First-principles data

orthorhombic AlAgO2 in Pna2_1 by HSE -> phonon thermal conductivity in the direction of highest conductivity at 300 K from HSE06 Boltzmann transport calculations 2.35 W/m·K